formula  symmetry  method  remark  net magnetic moment μ [μB/atom]
jamesonite (FePb$_4$S$_{14}$Sb$_6$)  -  HSE06+D3  D3 may have made this false; in its own antiferromagnetic order  0.00
Fe4O5  Cmcm  vdW-DF-cx  in its own antiferromagnetic order  0.00
zirconium trichloride (ZrCl$_3$)  P6$_3$/mcm  HSEsol  in its own antiferromagnetic order  0.00
C15 Ni$_2$Sc  -  PBEsol  -  0.00